Simulation summary

rev-vdW-DF2 run on IrO2 (iridium oxide) in #136 finished: maximum phonon frequency without non-analytical term correction (NAC) = 750 1/cm, ZPE = 0.078 eV/atom, lattice vibrational entropy at T = 298 K per mol of formula units = 48.7 J/(mol K)
rev-vdW-DF2 run on Co2Zn11 in I-43m finished: maximum phonon frequency without non-analytical term correction (NAC) = 236 1/cm, ZPE = 0.027 eV/atom, lattice vibrational entropy at T = 298 K per mol of formula units = 476.9 J/(mol K)
rev-vdW-DF2 run on Zr5Al3 in #140 finished: maximum phonon frequency without non-analytical term correction (NAC) = 372 1/cm, ZPE = 0.033 eV/atom, lattice vibrational entropy at T = 298 K per mol of formula units = 260.1 J/(mol K)
rev-vdW-DF2 run on Rh2Si in #62 finished: maximum phonon frequency without non-analytical term correction (NAC) = 366 1/cm, ZPE = 0.038 eV/atom, lattice vibrational entropy at T = 298 K per mol of formula units = 86.6 J/(mol K)
rev-vdW-DF2 run on V5P3 in #193 finished: maximum phonon frequency without non-analytical term correction (NAC) = 476 1/cm, ZPE = 0.051 eV/atom, lattice vibrational entropy at T = 298 K per mol of formula units = 176.7 J/(mol K)
rev-vdW-DF2 run on cementite-type Pd3Si finished: maximum phonon frequency without non-analytical term correction (NAC) = 381 1/cm, ZPE = 0.033 eV/atom, lattice vibrational entropy at T = 298 K per mol of formula units = 133.8 J/(mol K)
rev-vdW-DF2 run on Ir4Si5 in #11 finished: maximum phonon frequency without non-analytical term correction (NAC) = 490 1/cm, ZPE = 0.045 eV/atom, lattice vibrational entropy at T = 298 K per mol of formula units = 241.9 J/(mol K)
rev-vdW-DF2 run on Ni2P in P-62m finished: maximum phonon frequency without non-analytical term correction (NAC) = 450 1/cm, ZPE = 0.040 eV/atom, lattice vibrational entropy at T = 298 K per mol of formula units = 86.3 J/(mol K)
rev-vdW-DF2 run on Ti3P in #86 finished: maximum phonon frequency without non-analytical term correction (NAC) = 406 1/cm, ZPE = 0.045 eV/atom, lattice vibrational entropy at T = 298 K per mol of formula units = 96.0 J/(mol K)
rev-vdW-DF2 run on ZnBr2 in I41/acd finished: maximum phonon frequency without non-analytical term correction (NAC) = 221 1/cm, ZPE = 0.022 eV/atom, lattice vibrational entropy at T = 298 K per mol of formula units = 134.5 J/(mol K)
rev-vdW-DF2 run on CuBr2 in C2/m (remark: has imaginary modes; open d shells are described poorly without a U) finished: maximum phonon frequency without non-analytical term correction (NAC) = 230 1/cm, ZPE = 0.019 eV/atom, lattice vibrational entropy at T = 298 K per mol of formula units = 146.7 J/(mol K)
rev-vdW-DF2 run on D022 Al3Ta in I4/mmm finished: maximum phonon frequency without non-analytical term correction (NAC) = 390 1/cm, ZPE = 0.045 eV/atom, lattice vibrational entropy at T = 298 K per mol of formula units = 98.7 J/(mol K)
rev-vdW-DF2 run on RuZn3 in I4/mmm finished: maximum phonon frequency without non-analytical term correction (NAC) = 261 1/cm, ZPE = 0.028 eV/atom, lattice vibrational entropy at T = 298 K per mol of formula units = 139.4 J/(mol K)
rev-vdW-DF2 run on MoAl5 in #182 finished: maximum phonon frequency without non-analytical term correction (NAC) = 397 1/cm, ZPE = 0.045 eV/atom, lattice vibrational entropy at T = 298 K per mol of formula units = 143.1 J/(mol K)
rev-vdW-DF2 run on Ti3Al in P63/mmc finished: maximum phonon frequency without non-analytical term correction (NAC) = 316 1/cm, ZPE = 0.041 eV/atom, lattice vibrational entropy at T = 298 K per mol of formula units = 102.8 J/(mol K)
rev-vdW-DF2 run on TaH2 (tantalum dihydride) in #225 finished: maximum phonon frequency without non-analytical term correction (NAC) = 1416 1/cm, ZPE = 0.161 eV/atom, lattice vibrational entropy at T = 298 K per mol of formula units = 45.3 J/(mol K)